r2SCAN+U run on CuMgPdO4 [Imma] finished: ΘCW = 12 K
r2SCAN+rVV10 run on Ba2CdP2 [Cmc21] finished: mean atomic volume = 30.2 Å³ per atom
r²SCAN run on Zr2CoCu [P21/m] finished: Zr 4d partial density of states at the Fermi level per eV per Zr atom = 0.79, Co 3d partial density of states at the Fermi level per eV per Co atom = 0.38, Cu 3d partial density of states at the Fermi level per eV per Cu atom = 0.11
r²SCAN run on Mg2Rh4Zn2B [I4/mmm] finished: mean atomic volume = 13.6 Å³ per atom
r2SCAN shifted to the HSE06 gap run on Ca3Zn(SeO3)4 [I41/a] finished: RI (long-wavelength limit) = 1.74, high-frequency dielectric constant ε∞ = 3.02, index of refraction at 589 nm = 1.77, long-wavelength birefringence = 0.007, birefringence (λ = 589 nm) = 0.008, Abbe no. = 40
r²SCAN run on Pd4Au [Immm] finished: magnetic moment at the Au site = 0.04 μ_B
r²SCAN run on Y6Pd2Au [Immm] finished: plasma frequency ωp = 1.30 eV, vF,rms = 1.35 ×10⁵ m/s, ρλ = 43.0 ×10⁻¹⁶ Ω m², minimum unscreened plasma frequency = 1.22 eV, largest intraband plasma frequency = 1.34 eV, resistivity scaling figure of merit ρλ for the best axis = 40.5 ×10⁻¹⁶ Ω m²
r²SCAN run on Ca2NiRhSn2 [Pmc21] finished: unscreened Drude plasma frequency ħω_p = 3.17 eV, smallest principal value of unscreened ħω_p = 2.62 eV, energy of the lowest-lying plasmon = 12.58 eV, LSPR quality factor −ε′/ε″ (λ = 633 nm) = 0.31, percentage of solar radiation absorbed by an opaque slab = 42 %, luminous transmittance of a 10 nm thick film = 39 %
r²SCAN run on CaMg3Al8 [P3m1] finished: ε1 at 633 nm = -27, imaginary part of the dielectric function at 633 nm = 27
r²SCAN run on TiTa3Nb4 [P4/mmm] finished: E_form = 0.03 eV atom⁻¹
r²SCAN run on Mg6Sn3Bi [Cmc21] finished: Sn 5s partial density of states at the Fermi level per eV per Sn atom = 0.020, Sn 5p partial density of states at the Fermi level per eV per Sn atom = 0.65, Bi 6s partial density of states at the Fermi level per eV per Bi atom = 0.010, Bi 6p partial density of states at the Fermi level per eV per Bi atom = 0.83
r²SCAN run on Rb3B6O10Cl [R3m] finished: E above hull = 4 meV atom⁻¹, atomization energy per atom = 6.00 eV atom⁻¹, volumetric mass density = 3.12 g/cm^3
r²SCAN run on Mg4SnN4 [P-1] finished: E_form = -0.67 eV atom⁻¹
r2SCAN+rVV10 run on Rb2Ni2USe4 [P-1] finished: magnetic moment at the Ni site = 0.95 μ_B, magnetic moment at the U site = -2.07 μ_B
r²SCAN run on SrCa5Zn4 [P4/mmm] finished: mean atomic volume = 28.8 Å³ per atom
r2SCAN+rVV10 run on neon [Fm-3m] finished: average electron effective mass = 0.75 m_0; vs lab value: Ne (solid, Fm-3m): electron mass 0.5 m_e (from Wannier series of methyl iodide impurity, impurity absorption spectra)
r²SCAN run on SrPt(PO4)2 [C2/c] finished: occupation n_5d per Pt atom = 7.6, platinum 5d band centre (filled states only, valence band top at zero) = -3.87 eV, occupation n_3p per P atom = 1.1, phosphorus 3p band centre (filled states only, valence band top at zero) = -5.85 eV, occupation n_2p per O atom = 5.0, oxygen 2p band centre (filled states only, valence band top at zero) = -3.78 eV
r2SCAN+rVV10 run on Cs6Au2Br3Cl [C2/m] finished: occupation n_3p per Cl atom = 5.8, chlorine 3p band centre (filled states only, valence band top at zero) = -1.69 eV
r2SCAN+U shifted to the HSE06 gap run on Na2MnPd2O6 [C2/m] finished: RI (long-wavelength limit) = 2.90, high-frequency dielectric constant ε∞ = 8.39, index of refraction at 589 nm = 2.30, long-wavelength birefringence = 0.827, birefringence (λ = 589 nm) = 1.288, direct-transition absorption onset at α = 1 × 10⁴ cm⁻¹ = 1.13 eV
r²SCAN run on Sc6Si2SeS3 [C2/m] (remark: metallic, and in good metals electrons carry most of the heat) finished: B/G = 1.48, vl = 6.87 km/s, S-wave velocity VS = 4.09 km/s, average sound velocity = 4.53 km/s, characteristic Debye temperature Θ = 504 K, lower limit of lattice thermal conductivity = 1.2 W/m-K
r²SCAN run on Sc3CP [Cmcm] finished: mean atomic volume = 16.6 Å³ per atom
r²SCAN run on LaNiAl [P21/c] finished: volume-specific absorption cross-section σ_abs/V of a small sphere in H₂O (400–700 nm) = 14 μm²/μm³, volume-specific absorption cross-section σ_abs/V of a small sphere in H₂O (700–1350 nm) = 5.8 μm²/μm³
r2SCAN+rVV10 run on SrCuPS4 [I-4] finished: rate of change of the band gap with pressure = -71.3 meV/GPa, theoretical volumetric deformation potential of the energy gap = 2.34 eV, theoretical logarithmic volume derivative of the minimum direct bandgap = 2.32 eV, bulk modulus = 32.9 GPa
r²SCAN run on NdIrSi [P213] finished: L* value = 77, a* value = 1, b* (CIELAB color) = 2, C* (CIELAB color) = 2